Computed values

We ran r²SCAN on a Zn atom (bonded to 4 O; 3.74 Å from the defect) at an O vacancy holding one H (charge +1; as H on metal; the missing O was bonded to 1 Ga and 2 Zn; nearest metals Ga at 1.7 Å, Zn at 2.0 Å, Zn at 2.2 Å, Zn at 2.9 Å and Zn at 3.8 Å) in amorphous Ga-Zn oxide (Ga:Zn = 1:1) (remark: such values missed their lab check; a learned potential made the glass) and found that its nuclear quadrupole coupling constant C_Q of ⁶⁷Zn is -12.2 MHz and its EFG asymmetry parameter η is 0.19.
We ran HSE06 on r2SCAN geometries on a Ga atom (bonded to 5 O; 3.18 Å from the defect) at interstitial H (charge +1; as a hydroxyl; nearest metals In at 2.5 Å, In at 2.6 Å, In at 2.8 Å, Ga at 2.8 Å and In at 3.1 Å) in amorphous indium gallium oxide with an atomic In:Ga ratio of 2:1 (remark: such values missed their lab check; a learned potential made the glass) and found that its ⁷¹Ga quadrupolar coupling constant C_Q is 16.8 MHz.
When As on Al's site in wurtzite AlN in P63mc (net spin 0 μB at charge +2 and 1 μB at charge +1) is calculated with HISS (remark: one charge is never the lowest (negative U); such values missed their lab check), the reorganisation energy λ for q = +2, starting at the q = +1 equilibrium geometry is 2.00 eV, the mean number of phonons emitted (Huang–Rhys factor) on relaxing in charge state +2 from the charge +1 geometry is 24, the ħΩ (charge +2, +2/+1 configuration coordinate) is 82 meV, the reorganisation energy λ for q = +1, starting at the q = +2 equilibrium geometry is 1.47 eV, the mean number of phonons emitted (Huang–Rhys factor) on relaxing in charge state +1 from the charge +2 geometry is 25 and the ħΩ (charge +1, +2/+1 configuration coordinate) is 55 meV.
When an O atom (bonded to 4 In; 2.66 Å from the defect) at an O vacancy with one H 2.6 Å away (charge -1; as H on metal; the missing O was bonded to 3 In; the metals nearest to the vacant site are In at 1.9 Å, In at 2.2 Å, In at 2.3 Å, In at 2.9 Å and Zn at 3.2 Å) in amorphous mixed oxide of indium, gallium and zinc in the atomic proportions 10:1:1 is calculated with LAK on r2SCAN geometries (remark: such values missed their lab check; a learned potential made the glass; it may ionize in a larger cell; metals trap two of the electrons, and in HSE06 such forms are almost never as stable as charge +1), the ¹⁷O C_Q is 3.62 MHz.
We ran r²SCAN on substitutional O on the C site at the 30° Shockley partial dislocation in C (carbon) in Fd$\bar{3}$m (Burgers vector 1/6⟨112⟩, line along ⟨110⟩, glide plane (111), core structure: glide set, with its core atoms paired along the line, one defect per 10.1 Å of line) and found that its nearest-neighbor distance of O at the dislocation core, charge state 0 is 1.40 Å, its Löwdin atomic charge of O at the dislocation core (defect charge state 0) is -0.31 e, its distance of the lowest-energy site from the dislocation core centre, charge state 0 is 2.6 Å and its excess Voronoi volume of its most stable site in the clean dislocation core, for charge state 0 is -2.7 %.
We ran DD-PBE0 on HSE06 geometries on F on O's site next to Y on Al's site in alpha-Al2O3 in R-3c (charge 0, spin 1/2, about C1 symmetry, nucleus: Al with 6 O at 1.77 to 2.00 Å, 3.6 Å from the atom with the most spin) (remark: this charge is never the stable one) and found that its e²qQ/h of ²⁷Al is -7.96 MHz and its site spin magnetisation (Voronoi-cell integration) is 0.006 electrons.
We ran r²SCAN on an O atom (bonded to 1 Ga and 3 Zn; 3.65 Å from the defect) at interstitial H (charge +1; as a hydroxyl; nearest metals Ga at 2.4 Å, Ga at 2.5 Å, Zn at 2.8 Å, In at 3.4 Å and Zn at 3.5 Å) in amorphous mixed oxide of indium, gallium and zinc in the atomic proportions 1:3:6 (remark: such values missed their lab check; a learned potential made the glass) and found that its ¹⁷O C_Q is -2.93 MHz and its EFG asymmetry parameter η is 0.36.
We ran PBEsol on HSE06 geometries on Bi on a lattice site neighboring Au on a lattice site in Si (elemental silicon) (charge +1, spin 3/2, about C3v symmetry, nucleus: Si with 3 Si at 2.34 Å and 1 Bi at 2.62 Å, 4.41 Å from the atom with the most spin, mean of 3 alike) (remark: the ground state is unsure; not a gapped ground state in this method) and found that its site spin magnetisation (Voronoi-cell integration) is 0.057 electrons.
We ran r²SCAN on a Ga atom (bonded to 4 O; 3.56 Å from the defect) at an O vacancy (charge 0; the missing O was bonded to 4 Ga; nearest metals Ga at 2.0 Å, Ga at 2.1 Å, Ga at 2.3 Å, Ga at 2.3 Å and Ga at 3.1 Å) in amorphous Ga2O3 (remark: not checked against measurements; a learned potential made the glass; with the core hole its sign may differ) and found that its Ga 1s binding energy shift in the initial-state approximation, relative to the Ga mean in the pristine film is 0.51 eV and its initial-state Ga 1s core-level binding energy shift relative to the same atom in the defect-free structure is 0.08 eV.
We ran r²SCAN on a substrate-free layer, 2.95 nm thick, parallel to the (10$\bar{1}$1) plane of Re (rhenium) in P6$_{3}$/mmc (28-atomic-layer slab, both surfaces Re-terminated and cut 0.35 Å above the next layer, T = 300 K, transport along [1$\bar{2}$10], projected onto atomic spheres) and found that its percentage of ballistic conductance due to states more than 75% localized within 5 Å of the surface is 9 %.
We ran rev-vdW-DF2 on Mo(CH$_{2}$CHCHCH$_{2}$)$_{3}$* → Mo(CH$_{2}$CHCHCH$_{2}$)$_{2}$(CH$_{2}$CHCHCH)* + H* on Mo(110) already carrying 1.7 × 10¹⁴ CH$_{2}$CHCHCH$_{2}$/cm² (1.75 nm² surface supercell) and found that its C-H bond length in the transition state (breaking bond) is 1.56 Å, its imaginary frequency of the transition state (magnitude, rigid slab) is 656 cm⁻¹, its net Bader charge of the adsorbate at the transition state is -3.17 e and its ΔE$_{ZPE}$‡ for the forward reaction is -0.12 eV.
When a 4-atom W cluster on bare monoclinic ZrO2(-111) (lowest form found, unreacted with the surface) is calculated with rev-vdW-DF2 (remark: the same calculation in r2SCAN+rVV10 missed its lab check; rests on an intact structure that is metastable against reacting with the surface), the energy gain per atom on clustering of isolated adatoms (positive if clustering is favorable) is 2.62 eV, the energy to remove one atom from the cluster as an isolated adatom is 3.94 eV and the binding energy relative to separate adsorbed clusters of 2 and 2 atoms (positive if bound) is 4.27 eV.
We ran rev-vdW-DF2 on Rh(100): SiH$_{3}$OC(CF$_{3}$)(CHC(CF$_{3}$)(O))* -> SiH$_{2}$OC(CF$_{3}$)(CHC(CF$_{3}$)(O))* + H* (remark: this method missed its lab check; it probably has a faster way to split; the saddle is mainly another motion than the bond's breaking) and found that its E$_{a}$ from the adsorbed reactant is 0.13 eV and its E$_{TS}$ relative to the gas-phase reactant is -2.57 eV.
We ran r²SCAN on Li migration by the vacancy mechanism in NbC in Fm-3m (on Nb's site, paired with a vacancy of Nb) (remark: not checked against measurements; may not be converged with the cell's size) and found that its vacancy–solute binding energy, positive for attraction is -0.22 eV.
When the reaction 6 HfN(s) + (CH3)2NNH2(g) → 2 Hf3N4(s) + 2 CH4(g) is calculated with RPBE//rev-vdW-DF2 (remark: not checked against measurements), the ΔE$_{rxn}$ (electronic) is -3.03 eV, the free energy change of the reaction at 200 °C, 1 bar of each gas is -3.64 eV, the free energy change of the reaction at 300 °C, 1 bar of each gas is -3.73 eV and the free energy change of the reaction at 400 °C, 1 bar of each gas is -3.82 eV.
We ran HSE on a substitutional Cr impurity at the Ti site in anatase (titania) (charge +1, spin 1/2, about Cs symmetry, nucleus: O with 1 Cr at 1.78 Å and 2 Ti at 2.02 to 2.03 Å, 1.78 Å from the atom with the most spin) and found that its Fermi contact hyperfine coupling a$_{iso}$ of ¹⁷O is 4.84 MHz, its anisotropic part b of the ¹⁷O hyperfine interaction (A∥ = a$_{iso}$ + 2b) is -8.11 MHz, its oxygen-17 quadrupole coupling constant (QCC) is -2.25 MHz, its EFG asymmetry parameter η is 0.12, its site spin magnetisation (Voronoi-cell integration) is -0.031 electrons and its s-projected spin magnetization within the atom's PAW sphere is -0.001 electrons.